HSE06 gives threefold oxygen vacancy next to the dopant in Ti-doped HfO<sub>2</sub> at Δμ(O) = −3 eV a first-electron trap depth of 2.48 eV, a defect relaxation energy for the first captured electron of 1.05 eV, an effective correlation energy U of 0.724 eV and a binding energy E<sub>b</sub> of 0.527 eV.